First-principles data

Within GW (G₀W₀@PBE), AlBP$_2$ [R3m] is found to have a calculated minimum direct band gap of 2.317 eV.